gaseous CoCp⁻ (quartet, anion of: (cyclopentadienyl)cobalt) was studied in ωB97M-V//ωB97X-D3(BJ) (remark: the doublet is spin-contaminated, so the true gap may differ much; a structure keeps a stray imaginary mode), where its electronic energy of the doublet relative to the quartet equals 0.15 eV.
gaseous RhF(OH) (name: fluoro(hydroxo)rhodium) was studied in PBE0-D3(BJ)//ωB97X-D3(BJ) (remark: the doublet is spin-contaminated, so the true gap may differ much), where its electronic energy of the doublet relative to the quartet equals 0.33 eV.
Within PBE0-D3(BJ)//ωB97X-D3(BJ), gaseous TaCl2I⁻ (quartet, anion of: dichloroiodotantalum) is found to have an electronic energy of the doublet relative to the quartet of 0.40 eV.
gaseous Re(O)H⁻ (quartet, anion of: hydridooxorhenium) was studied in r²SCAN-D4//ωB97X-D3(BJ) (remark: the doublet is spin-contaminated, so the true gap may differ much), where its electronic energy of the doublet relative to the quartet equals 0.03 eV.